Calculated properties

formula  symmetry  case  functional  remark  result
isolated slab with 6 metal-atom layers built from bulk P42/nmc ZrO$_{2}$ in the (101) orientation  -  Miller indices based on a 3.6 × 3.6 × 5.2 Å unit cell, unpassivated, 2 La_Zr + 1 V_O per 45 Å² cell, La in the surface cation layer  r2SCAN+rVV10  not checked against measurements  solution energy (taking up hexagonal La2O3 and giving off monoclinic ZrO2) -0.921 eV per La; change on doping in the vacuum-level step (face near the dopants minus far face) -0.43 eV
Mo (molybdenum)  Im$\bar{3}$m, no. 229  Cr solute–vacancy exchange jump into a neighboring Mo site, 2.73 Å hop along (0.5, 0.5, 0.5) in fractional coordinates  r2SCAN  not checked against measurements  energy barrier 1.14 eV